Computed values

- O out-diffusion at the Co/Si-terminated CoSi(100) surface, O coverage 5.1 atoms/nm² (4 per cell), most weakly bound atom moving from its most stable subsurface site (depth ≤ 2.15 Å) to its most stable surface site, the rest staying adsorbed: RPBE + harmonic transition-state theory on rescaled rev-vdW-DF2 geometries and vibrations (remark: not checked against measurements; rough, as the saddle is mainly a motion of other atoms; the saddle leads to a state with another adatom moved) log10 of the rate constant in s⁻¹ (200 °C) 11.7, log10 of the rate constant in s⁻¹ (300 °C) 12.0, log10 of the rate constant in s⁻¹ (400 °C) 12.1
- wurtzite ZnO, clean (10-10) surface, ordered monolayer of the carboxylic acid C8H8O2 (R-COOH → RCOO* + H*, R = benzyl, H* on a surface anion): r²SCAN+rVV10 on rev-vdW-DF2 geometries (remark: this kind of calculation missed its lab check) packing density with the lowest energy per molecule (out of 2.39, 2.98 and 3.98) 2.39 molecules/nm²
- Aurivillius-phase strontium bismuth tantalate [Cmc21], Ag_Bi, μ_i = μ_i(pure element) for every species: r²SCAN with HSE06 band edges (remark: not checked against measurements) formation energy with Fermi level in mid gap 3.56 eV, most stable charge with Fermi level in mid gap -2 e
- ZB gallium arsenide, Si_Ga-V_Ga, charge -1, spin 1/2, about C1 symmetry, nucleus: As with 4 Ga at 2.46 to 2.50 Å, 4.08 Å from the atom with the most spin: HSE06 hybrid DFT quadrupole coupling eQVzz/h of ⁷⁵As 19.0 MHz, field-gradient asymmetry η 0.26, net spin on the atom (in its Voronoi cell) 0.046 electrons, net s spin on the atom (in its PAW sphere) 0.001 electrons, net p spin on the atom (in its PAW sphere) 0.026 electrons
- an N vacancy near the interface of SiO2 on GaN(1-100), 0.5 Å into the GaN from interface 1, at a site bonded to 3 Ga + 1 Si: TASK (remark: one site in one model; a metastable level in HSE06; includes a wider rearrangement of the stack; the same calculation in HSE06 missed its lab check) transition level above valence band of GaN (+2/+1) 0.94 eV
- interstitial O near the interface of amorphous HfO2 on amorphous InGaZnO4, 5.5 Å into the amorphous HfO2 from interface 2, bonded to 2 Hf + 1 O at charge +2, bonded to 3 Hf at charge -2: HSE06 hybrid DFT (remark: one site in one model; the defect moves or rebonds away from this site; not converged with the cell's size; its depth differs with its charge; this method missed its lab check) effective correlation energy U (charge -1) -0.46 eV
- amorphous Ga2O3, Ga atom (bonded to 4 O at 1.82 to 1.86 Å) (the higher in coupling of 2 such), non-defective cell, melt-quench realization 6: HSE06 on r²SCAN geometries (remark: such values missed their lab check; a learned potential made the glass) quadrupole coupling C_Q of ⁷¹Ga -10.5 MHz
- (2×1)-O phase on Mo(110), with half a monolayer of O in threefold hollow sites, one impact of a neutral 50 eV Ar atom, perpendicular incidence, aimed 0.1 Å off the highest Mo atom, path 1.77 Å from O (1.1 Å above the top) and 1.78 Å from O (1.1 Å above the top), substrate at 0 K, at maximum force on the projectile: r2SCAN meta-GGA (remark: not checked against measurements; one trajectory, not a mean) potential energy (relative to the slab at rest and the projectile far away) 34.90 eV
- gaseous Re(CH3O)Cl4: ωB97M-V//ωB97X-D3(BJ) ground-state spin multiplicity 3
- wurtzite Al0.75Sc0.25N with Mg on 8.33% of the cation sites and Zr on 8.33% of the cation sites, stress-free, one quasi-random Al28Sc12Zr4Mg4N48 cell, uniform polarization reversal through the layered hexagonal structure: HSE06 on r²SCAN+rVV10 geometries calculated band gap (at the transition state) 2.56 eV
- zeta-niobium pentoxide, Ir_Nb: DD-RSH-CAM zero phonon line (electron capture at charge +1) 2.78 eV, relaxation energy (electron capture at charge +1) 0.92 eV, mean phonon energy (electron capture at charge +1) 78 meV, lower bound on the Huang Rhys factor (electron capture at charge +1) 11.7, classical barrier to nonradiative capture (electron capture at charge +1) 0.95 eV, emission peak if radiative (electron capture at charge +1) 1.86 eV
- Si-rich a-SiN:H (13% H) containing one added Ca atom, E_F − E_VBM = E_g/2: r²SCAN+rVV10 on r²SCAN geometries (remark: not checked against measurements; the glass is a bond-switching model; no lower charge was tried) most stable charge state 0.00 e